DFT results

| Crystal | Case | Functional | Remark | Result |
|---|---|---|---|---|
| reaction Al(dmap)I2* → Al(dmap)I* + I* on Al/Ni-terminated NiAl(110) | dmap: 1-dimethylamino-2-propoxide | rev-vdW-DF2 | this method missed its lab check; the barrier may be too low, as DFT didn't follow the whole path | energy of the activated complex relative to the reactant in the gas phase -1.70 eV |
| amorphous indium-zinc oxide (1:3 In:Zn) | O atom (bonded to 2 In and 2 Zn; 3.33 Å from the defect) at interstitial H (charge +1; as a hydroxyl; nearest metals Zn at 2.4 Å, Zn at 2.4 Å, Zn at 2.6 Å, Zn at 2.6 Å and In at 2.6 Å) | HSE06 on r²SCAN geometries | such values missed their lab check; a learned potential made the glass | ¹⁷O QCC (C_Q) 2.54 MHz |
| Si3N4-covered Si(001) | Si atom (bonded to 3 Si at 2.36 to 2.50 Å; 2.1 Å from the defect's centre; 8.2 Å into the Si from the other interface) at a Si vacancy (charge 0; 9.3 Å into the Si from the interface) in a stack | HSE06 ΔSCF | atoms' shifts narrowly missed their lab check; one small model of the interface; the frozen core made Si's shifts 12% too large in test molecules | binding-energy shift of the Si 2p photoemission line from its mean position in the defect-free Si interior 0.08 eV |
| cubic GaP | iodine at the phosphorus position (I_P) | r²SCAN with HSE06 band edges | a further charge may be stable | maximum stable charge state 2 e; minimum stable charge q_min 0.00 e |
| reaction RhCl3* → RhCl2* + Cl* on Si-terminated MnP-type RhSi(011) (axes b < a < c) precovered with 7.6 CH3 per nm² | 1.58 nm² cell | harmonic transition-state theory on rev-vdW-DF2 | this method missed its lab check on clean surfaces' barriers; the layer rearranges into a higher form than its reference, and a lower one may exist; the search may have missed a lower arrangement of the layer; may be too fast, as any rise to the separated fragments isn't counted | log10 k_fwd (s⁻¹) at 200 °C 8.9; log10 k_fwd (s⁻¹) at 300 °C 9.5; log10 k_fwd (s⁻¹) at 400 °C 9.9; log10 of the probability of reaction per impinging gas molecule at 300 °C, provided the layer does not block it 0.0 |
| non-crystalline In–Ga–Zn oxide with [In]:[Ga]:[Zn] = 1:4:1 | Ga atom (bonded to 5 O; 2.97 Å from the defect) at interstitial H (charge -1; as H on metal; nearest metals Ga at 1.7 Å, Zn at 1.8 Å, Ga at 2.8 Å, Ga at 3.0 Å and Ga at 3.1 Å) | DFT-r2SCAN | not checked against measurements; a learned potential made the glass; usually not the lowest form at this charge; without the cell's charged background, about 0.2 eV higher per unit of positive charge; with the core hole its sign may differ | ΔEB(Ga 1s, initial state) with respect to the pristine-film Ga average -0.60 eV; change in the atom's initial-state Ga 1s binding energy on introducing the defect -0.14 eV |
| AlI adsorbed on Al-terminated D023-ZrAl3(110) | - | rev-vdW-DF2 | this method missed its lab check | energy of adsorption (negative = exothermic) -2.03 eV; formation energy referenced to solid Al and gas-phase HI and H2 -1.54 eV |
| ML GaSe/ML Al2Se3 vdW heterostructure (Al2Se3 in the polar α-In2Se3 phase) | 1×1 on 1×1 cells, the polar layer strained to fit | r²SCAN+rVV10 | not checked against measurements | biaxial strain of the α-In2Se3-type Al2Se3 layer 0.08 %; absolute vacuum-level offset across a lone α-In2Se3-type Al2Se3 layer on this lattice 1.946 V; GaSe layer strain (biaxial) 0.00 % |